Ba$_{6}$Sr$_{3}$Pb$_{3}$Cu$_{6}$Sn$_{6}$Sb$_{2}$S$_{32}$ (R3) (temperature: 300) was studied in Boltzmann equation in r²SCAN, where its mean lattice thermal conductivity at 300 K by the Boltzmann equation in r2SCAN equals 0.41 W/(m K), its lattice thermal conductivity in its worst direction at 300 K by the Boltzmann equation in r2SCAN equals 0.39 W/(m K), its ratio of the best direction's lattice thermal conductivity to the worst's at 300 K by the Boltzmann equation in r2SCAN equals 1.16, its mean width of the phonons, as a share of their frequency, in r2SCAN at 300 K equals 5.7 % and its share of the lattice thermal conductivity that is tunnelling between modes in r2SCAN at 300 K equals 55 %.
Within Boltzmann equation in r²SCAN+rVV10, AgAlGeTe$_{4}$ (I$\bar{4}$) (temperature: 300) is found to have a mean lattice thermal conductivity at 300 K by the Boltzmann equation in r2SCAN of 2.51 W/(m K), a lattice thermal conductivity in its worst direction at 300 K by the Boltzmann equation in r2SCAN of 2.48 W/(m K), a ratio of the best direction's lattice thermal conductivity to the worst's at 300 K by the Boltzmann equation in r2SCAN of 1.03, a mean width of the phonons, as a share of their frequency, at 300 K by the Boltzmann equation in r2SCAN of 1.46 % and a share of the lattice thermal conductivity that is tunnelling between modes at 300 K by the Boltzmann equation in r2SCAN of 1.89 %.
Within Boltzmann equation in r²SCAN, Be$_{2}$SiO$_{4}$ (I$\bar{4}$2d) (temperature: 300, grain: 20) is found to have a mean lattice thermal conductivity at 300 K by the Boltzmann equation in r2SCAN of 85.19 W/(m K), a lattice thermal conductivity in its worst direction at 300 K by the Boltzmann equation in r2SCAN of 84.32 W/(m K), a ratio of the best direction's lattice thermal conductivity to the worst's at 300 K by the Boltzmann equation in r2SCAN of 1.02, a mean width of the phonons, as a share of their frequency, at 300 K by the Boltzmann equation in r2SCAN of 0.30 %, a share of the lattice thermal conductivity that is tunnelling between modes at 300 K by the Boltzmann equation in r2SCAN of 1.00 % and a mean lattice thermal conductivity in r2SCAN at 300 K in grains of 20 nm of 18.1 W/(m K).
Ag3CuSi2Te6 (P1) (temperature: 300) was studied in Boltzmann equation in r²SCAN+rVV10, where its mean lattice thermal conductivity at 300 K by the Boltzmann equation in r2SCAN equals 0.53 W/(m K), its lattice thermal conductivity in its worst direction at 300 K by the Boltzmann equation in r2SCAN equals 0.47 W/(m K), its ratio of the best direction's lattice thermal conductivity to the worst's at 300 K by the Boltzmann equation in r2SCAN equals 1.27, its mean width of the phonons, as a share of their frequency, at 300 K by the Boltzmann equation in r2SCAN equals 6.44 % and its share of the lattice thermal conductivity that is tunnelling between modes at 300 K by the Boltzmann equation in r2SCAN equals 24.25 %.